Calculated properties

* CdSiSbCl (space group No. 156): rev-vdW-DF2 heat of formation 0.01 eV per atom
* PbSi2C2Sn (space group No. 156): LDA (remark: doubtful: it includes the strain energy of another functional's geometry) heat of formation 0.47 eV per atom
* Cs2LiInCl6 (space group No. 123): PBEsol heat of formation -1.67 eV per atom
* FeCoPt3Ni3 (space group P-4m2): r2SCAN (remark: doubtful: it includes the strain energy of another functional's geometry) heat of formation -0.17 eV per atom
* ordered Sn0.5Si1.5GeC (space group No. 156): LDA heat of formation 0.40 eV per atom
* TiV2MoN4 (space group No. 156), ordered P3m1 structure with 4% unlike-atom pairs: TPSS (remark: doubtful: it includes the strain energy of another functional's geometry) heat of formation -1.06 eV per atom
* ordered PbSnS1.5Se0.5 (space group No. 160): r2SCAN (remark: doubtful: it includes the strain energy of another functional's geometry) heat of formation -0.55 eV per atom
* Ga2TeSe (space group P3m1): MACE-MPA-0+D3(BJ) (machine-learned potential) heat of formation -0.45 eV per atom
* SrTi3O6 (space group No. 155): PBEsol heat of formation -2.95 eV per atom
* ordered Hf0.5Zr0.5S2 (space group No. 156): rev-vdW-DF2 heat of formation -1.71 eV per atom
* Ti2Ta2Ni2B (space group No. 119): PBE heat of formation -0.34 eV per atom
* WReP4 (space group No. 8): MACE-MPA-0 (machine-learned potential) heat of formation -0.34 eV per atom
* Mg2Mn6Pt4Si (space group No. 227): PBE heat of formation -0.14 eV per atom
* ordered CsSnBr1.5I1.5 (space group No. 47): PBE heat of formation -1.18 eV per atom
* GaAlO3 (space group No. 167): PBE (remark: doubtful: it includes the strain energy of another functional's geometry) heat of formation -2.28 eV per atom
* LiBr2F (space group No. 123): LDA heat of formation -1.36 eV per atom
* Ta2S5 (space group P2/m): PBE heat of formation -0.62 eV per atom
* BiVO4 (space group No. 65): vdW-DF-cx heat of formation -1.80 eV per atom
* Mn3Ni3Sn2 (space group No. 6): PBE heat of formation -0.08 eV per atom
* Pd3Cu3Si2 (space group No. 47): PBE (remark: doubtful: it includes the strain energy of another functional's geometry) heat of formation -0.25 eV per atom
* ordered Ba0.5Sr0.5ZrO3 (space group No. 65): optB88-vdW (remark: doubtful: it includes the strain energy of another functional's geometry) heat of formation -3.65 eV per atom
* Be3ZnSSe3 (space group No. 160): LDA (remark: doubtful: it includes the strain energy of another functional's geometry) heat of formation -0.83 eV per atom
* CrS2 (space group R-3m): rev-vdW-DF2 (remark: doubtful) heat of formation -0.64 eV per atom
* Mg3ScAg4 (space group Im-3m): vdW-DF2 (remark: doubtful: it includes the strain energy of another functional's geometry) heat of formation -0.21 eV per atom